YPSe4 in No. 2 / r2SCAN+rVV10 / lattice thermal conductivity along the most conductive direction at 300 K (BTE, r2SCAN) 2.31 W/m-K
Cd4ZnS5 in Cmc21, (530) surface / DFT-r2SCAN / γ_surf 0.44 J m⁻²
SrSnGeO5 in P-1 / DFT-r2SCAN / clamped-ion dielectric permittivity ε(∞) 3.47 / lowest optical phonon frequency at Γ 61 cm-1 / maximum phonon frequency ω_max at Γ (with NAC) 835 cm-1 / ω_min of the polar optical modes 71 cm-1 / static birefringence Δn(0) 0.558
CaPtGe in No. 62 / DFT-r2SCAN / magnetization M 0.00 μ_B/atom
AgSn2Se3(10-11) surface in No. 164 / r2SCAN+rVV10 / electron work function 4.94 eV
As3Se2 in R-3m / phonons alone in r2SCAN, at 300 K (remark: relaxed again to a c axis 12% longer than its try's) / conduction-electron mean free path at 300 K calculated with r2SCAN plus any correction for spin-orbit interaction 4.3 nm / r2SCAN electron-phonon resistivity at 300 K, SOC-corrected where applicable 68.46 uOhm cm
TaNb2WS8 in Imm2 / rev-vdW-DF2 / magnetization M 0.00 μ_B/atom
CaCu2O3 in No. 59 / r2SCAN+U / magnetization M 0.00 μ_B/atom
U2RuGa8 in No. 123 / r2SCAN, from the optical spectrum / free-carrier plasma energy 3.23 eV
ZrGeO4 in I41/a / DFT-r2SCAN / static εr 17.1
Ru2GeP in No. 14 / DFT-r2SCAN / theoretical VBM–CBM gap 0.00 eV
MnH6C2P2O6 in No. 2 / Boltzmann equation in r2SCAN (remark: without scattering by spins) / r2SCAN Boltzmann-transport lattice thermal conductivity anisotropy (highest/lowest direction) at 300 K 1.70 / lattice contribution to the thermal conductivity along the least conducting axis at 300 K, calculated by solving the BTE with the r²SCAN functional 1.56 W/m-K / κl,avg at T = 300 K (r²SCAN) 2.06 W/m-K
KYGeS4 in P21 / DFT-r2SCAN / incompressibility 26 GPa
LuPtAl in No. 62 / DFT-r2SCAN / incompressibility 130 GPa
Zr3Ru(110) surface in No. 121 / DFT-r2SCAN / electron work function 3.59 eV
ZrTa2N4 in No. 63 / r2SCAN, for the best-conducting or the mean polarisation (remark: above a zero of ε1 at 2.25 eV that is too damped to count) / energy of the first plasmon for the polarisation of highest conductivity or averaged over polarisations 15.90 eV
SrCuScTe3 in Cmcm / DFT-r2SCAN / ε_elec from r2SCAN 9.69
arsenopyrite-type RuAsS / DFT-HSE06 / theoretical VBM–CBM gap 1.57 eV [measured: optical gap 1.2 eV (arsenopyrite type, 298 K, approximate, diffuse reflectance)]
Mn4Ir7Ge6 in No. 229 / DFT-r2SCAN / incompressibility 193 GPa
Ca2Rh12Sb7 in No. 174 / DFT-r2SCAN / density ρ 9.44 g/cm3 / formation energy ΔEcp relative to the most competing phases -1 meV/atom / atomization energy per atom 4.74 eV/atom / electronic density of states at the Fermi level N(EF) 0.65 per eV per atom
Ti3InO in No. 63 / DFT-r2SCAN / E_f -1.27 eV/atom
Ti3TlN(110) surface in No. 221 / DFT-PBEsol / γ_surf 2.14 J m⁻²
Mg3AsN in I4/mcm, no spin / r2SCAN+rVV10 / theoretical direct band gap 2.00 eV
Zn2GeSe4 in No. 121 / DFT-HSE06 / theoretical VBM–CBM gap 2.52 eV
V13Re2 in P-1, (100) surface / DFT-r2SCAN / electron work function 3.88 eV
C14 WBe2 / DFT-r2SCAN / density ρ 10.75 g/cm3 / formation energy ΔEcp relative to the most competing phases -97 meV/atom / atomization energy per atom 5.51 eV/atom / electronic density of states at the Fermi level N(EF) 0.31 per eV per atom [measured: density 10.744 g/cm³ (X-ray density)]
Ag2HgGeSeS3 in Pmn21 / DFT-HSE06 / theoretical direct band gap 1.10 eV
BaAg2SiS4 in No. 23 / r2SCAN+rVV10 / incompressibility 52 GPa
ordered CdSe0.75S0.25 in No. 31 / phonons at Γ and the response to a field (r2SCAN+rVV10) / εs (AMSET input) 9.4 / effective POP energy 28 meV
MnPd2Ag(114) surface in No. 139 / DFT-r2SCAN / γ_surf 1.51 J m⁻²
arsenopyrite-type RuSbTe / DFT-HSE06 / theoretical direct band gap 1.57 eV / theoretical E_gap with SO coupling 1.43 eV [measured: band gap 0.5 eV]
Cs6HgO2(10-10) surface in No. 162 / r2SCAN+rVV10 / γ_surf 0.18 J m⁻²